Simulation summary

Within HSE06, monoclinic BiSb₃S₆ (space group P2₁/m) is found to have a calculated band gap of 1.82 eV. Within r2SCAN, orthorhombic Ni₂VSb (space group Cmcm) is found to have a ρ of 7.48 g/cc, a decomposition energy (negative if stable) of 142 meV/atom, a crystal binding energy relative to isolated atoms of 4.24 eV atom⁻¹ and a DOS at the Fermi level of 0.69 per eV per atom. The Oᵢ defect in monoclinic Nb₁₁ReB₁₂ (space group Pm) was studied in r2SCAN, where its binding energy (BE) of one additional O atom equals 0.04 eV, its volume occupied by a single inserted O atom equals 9.7 Å3 and its change in total cell magnetisation on addition of one oxygen atom equals 0.00 μB. orthorhombic Zr₅Ge₂Bi₂ (space group Cmce) was studied in r2SCAN, where its cell volume per atom equals 22.1 Å³/atom. Within r2SCAN, Lu2Mg2O5 (space group Cmcm) is found to have a cell volume per atom of 11.4 Å³/atom. KNaBa2B12Se2 (space group I-4m2) was studied in r2SCAN, where its formation energy from the elements equals -0.62 eV atom⁻¹. triclinic Tl₈Al₄Si₂Te₃Se₁₁ (space group P1) was studied in r2SCAN+rVV10, where its calculated band gap equals 1.94 eV. A neutral Ag vacancy in Li2Ag8Pb5Mg5S20 (space group C2) was studied in r2SCAN+rVV10, where its total magnetic moment change ΔM upon vacancy formation equals 0.00 μB. Within r2SCAN, KBa3MgTa3N8 (space group P21/c) is found to have a decomposition energy (negative if stable) of 26 meV/atom. Within r2SCAN, cubic Na₄Pd₇Ga₆ (100) (space group Im3̄m) is found to have an E_surf of 0.86 J/m². RbTa8C4Se8 (space group R3m) was studied in r2SCAN, where its magnetization M equals 0.00 μB per atom. Within r2SCAN, Lu6Zr21C26 (space group I4mm) is found to have a site magnetic moment (max.) of 0.02 μB, a magnetization of 0.01 T and a Fermi-level spin polarization magnitude of 10 %. Within r2SCAN, hexagonal V₃MoN₅ (space group P6₃mc) is found to have a ρ of 6.68 g/cc, a decomposition energy (negative if stable) of 68 meV/atom, a crystal binding energy relative to isolated atoms of 5.83 eV atom⁻¹ and a DOS at the Fermi level of 0.23 per eV per atom. cubic Sr₃Al₂F₁₂ (100) (space group Ia3̄d) was studied in r2SCAN, where its E_surf equals 0.51 J/m². Within r2SCAN, orthorhombic Zr₄Si₅Se (space group Cmcm) is found to have a decomposition energy (negative if stable) of 9 meV/atom and a DOS at the Fermi level of 0.27 per eV per atom. Within HSE06, monoclinic GeSi₁₁As (space group Cm) is found to have a magnetization M of 0.00 μB per atom. Within r2SCAN+rVV10, the (130) surface of Cs2C2O4 (space group P21/c) is found to have an E_surf of 0.33 J/m². Within r2SCAN, cristobalite-type boron arsenate (112) is found to have an E_surf of 0.78 J/m². Within HSE06, rhombohedral BaSrNF (space group R3m) is found to have a calculated band gap of 2.47 eV. Within r2SCAN, the (21-31) surface of SrNi3In2 (space group P6/mmm) (no spin) is found to have an E_surf of 1.12 J/m². orthorhombic Sb₂TeSe₂ (space group Pnma) was studied in r2SCAN+rVV10, where its ρ equals 5.97 g/cc, its decomposition energy (negative if stable) equals 25 meV/atom and its crystal binding energy relative to isolated atoms equals 2.90 eV atom⁻¹. Within r2SCAN+rVV10, tetragonal Li₂MgGeSe₄ (112) (space group I4̄2m) is found to have an E_surf of 0.63 J/m². trigonal Pd₂Ga₂Al (space group P3̄m1) was studied in r2SCAN, where its modulus of rigidity equals 52 GPa and its Young's modulus equals 138 GPa. orthorhombic Mn₄FeCo₃ (space group Immm) was studied in r2SCAN, where its cell volume per atom equals 12.1 Å³/atom. ScHf9N12 (space group P2/m) was studied in r2SCAN, where its ρ equals 10.98 g/cc, its decomposition energy (negative if stable) equals 12 meV/atom, its crystal binding energy relative to isolated atoms equals 7.32 eV atom⁻¹ and its DOS at the Fermi level equals 0.23 per eV per atom. triclinic Ba₁₂Sr₅RhU₆O₃₆ (space group P1̄) was studied in HSE06, where its magnetization M equals 0.02 μB per atom. monoclinic YAlB₂O₆ (space group C2/c) was studied in r2SCAN, where its ρ equals 4.50 g/cc, its decomposition energy (negative if stable) equals 49 meV/atom and its crystal binding energy relative to isolated atoms equals 6.84 eV atom⁻¹. Within r2SCAN, monoclinic KNa₁₀Al₁₁O₂₂ (space group Cm) is found to have a modulus of rigidity of 47 GPa and a Young's modulus of 119 GPa. Within r2SCAN, orthorhombic lanthanum monosilicide (010) (space group Cmcm) (remark: on (010), next to La and Si) is found to have a N₂ dissociation barrier relative to the adsorbed molecule at the r2SCAN level of 0.78 eV, a r2SCAN saddle-point energy for N₂ dissociation of -0.06 eV and a r2SCAN dissociative adsorption energy of N₂ (adjacent fragments) of -2.63 eV. Within r2SCAN, hexagonal CaPd₅ (0001) (space group P6/mmm) is found to have an E_surf of 1.45 J/m². Within r2SCAN, hexagonal AlNb₃O₆ (space group P6₃22) is found to have a ρ of 6.08 g/cc, a decomposition energy (negative if stable) of 62 meV/atom and a crystal binding energy relative to isolated atoms of 6.70 eV atom⁻¹. tetragonal LiCu₂TaS₄ (001) (space group P4̄2m) (against: water) was studied in r2SCAN+rVV10, where its semilocal ionization energy equals 3.90 eV and its electron affinity E_ea calculated with a semilocal XC functional equals 1.87 eV.